First-principles data

According to r²SCAN, gallium aluminum phosphide (Ga2AlP3) (I-4m2, no. 119) (+3% biaxial strain in the (001) plane, other dimensions held) has a mean distance to the nearest neighbour of 2.409 Å, a shortest distance from Al to its first shell of neighbours of 2.408 Å and a longest distance from Al to its first shell of neighbours of 2.408 Å.
At the r2SCAN+rVV10 level, In2AlP3 (P-3m1) (-3% biaxial strain in the (0001) plane) shows a density of states within about 0.2 eV of the Fermi level of 0.430 states/eV per atom, an energy relative to the unstrained cell of 17.60 meV/atom and a mean in-plane stress, positive in tension of -5.143 GPa.